Computed values

## Ta2CSeTe (space group P3m1)
vdW-DF-cx results
atomic volume: 18.3 Å³ per atom

## tetragonal SrZrN$_{2}$ (space group I-42d), under 4.5 GPa
r²SCAN results
atomic volume: 16.9 Å³ per atom